Calculated properties

[DFT (PBEsol)] alpha-PbO2 [Pbcn], (100) surface, 5.1 Å film: ⟨dNN⟩ = 2.054 angstrom, slab thickness between the outermost nuclei = 4.697 angstrom, separation of the closest pair of atoms = 2.038 angstrom
[DFT (PBEsol)] AuAg, (11-20) thin film, ~9 Å thick ({110} of the parent cubic lattice), outermost Ag replaced by Hg: E_vac − EF = 4.6 eV
[MACE-MPA-0 (machine-learned potential)] TiCoSi4 [Amm2, no. 38], (010)-oriented surface, slab thickness = 6.9 Å: specific surface energy = 1.3 J/m^2
[r2SCAN meta-GGA] thorium oxide sulfide (ThOS) [P4/nmm, no. 129], (100)-oriented surface, slab thickness = 7.9 Å: EA = 2.6 eV
[HSEsol] zirconium orthogermanate (ZrGeO4) [I-4m2, no. 119], Sc replacing Zr (Sc_Zr), substitution level 1/5: calculated max. energy gap near EF = 4.355 eV, calculated HOMO-LUMO energy gap ΔEHL = 0.000 eV, total spin magnetic moment of the cell = 1 μB, largest on-site spin moment = 0.163 μB
[AM05] ordered InP0.8As0.2 [R3m, no. 160], (11-20)-oriented surface, slab thickness = 8.5 Å: VBM depth below vacuum = 5.0 eV
[DFT (PBE)] orthorhombic perovskite monostrontium ruthenate, (001)-oriented surface, slab thickness = 11.2 Å: ⟨dNN⟩ = 2.064 angstrom, slab thickness between the outermost nuclei = 10.48 angstrom, separation of the closest pair of atoms = 1.842 angstrom
[PET-OMat-S (machine-learned potential)] Si3Ge2Sn [Cm, no. 8]: K0 = 65 GPa